DFT results

| crystal | symmetry | case | functional | result |
|---|---|---|---|---|
| rhombohedral ScAlO3 (scandium orthoaluminate) | #160 | - | vdW-DF2 | lowest optical-branch frequency at the BZ center (negative for an imaginary mode) 193.7 cm⁻¹ |
| ZrS2 | P-3m1 | -2.25% biaxial strain in the (0001) plane, other dimensions held | GW (G0W0@PBE) | computed lowest direct bandgap 2.168 eV |
| orthorhombic Rb2PbO3 | #63 | in the unit cell of Cs2PbO3 | HSE06@PBE | computed lowest direct bandgap 2.557 eV |
| orthorhombic MnCo2Au | #25 | - | DFT (r2SCAN) | magnetization M 1.86 μ_B/atom |
| HfZrV2O8 | C222 | - | PBE+U | highest spin moment of any atom 1.008 Bohr magnetons |
| HfSSe | - | nanosheet | DFT-PBE | ionization potential (IP) 5.84 eV |
| tetragonal SnSi4Ge5 | #82 | uniaxial strain ε = +0.5% along [001] | AM05 | CBM effective mass 0.26 m₀ |
| cubic NiO2 (nickel(IV) oxide) | #227 | -3% (001) biaxial strain | MACE-MPA-0 (machine-learned potential) | cell volume per atom 10.2 Å^3/atom |
| monoclinic MnFeAlAs | #4 | uniaxial strain ε = +1% along [100] | WC | magnetization M 0.79 μ_B/atom |
| rhombohedral Hf2CoNiSi2 | #160 | - | PET-OMat-S (machine-learned potential) | lowest optical-branch frequency at the BZ center (negative for an imaginary mode) 100.1 cm⁻¹ |
| orthorhombic GeSi7 | #35 | - | DFT-PBE | unit-cell parameter a 3.890 Å; b 9.501 Å; c 9.559 Å; theoretical density 2.531 g/cm³; average nearest-neighbour interatomic distance 2.372 Å; shortest Si–neighbor distance in the first coordination shell 2.360 Å |
| TiNiSi2 | P4/mmm | +2.4% uniaxial strain along [001] | DFT-PBE | cell volume per atom 13.0 Å^3/atom |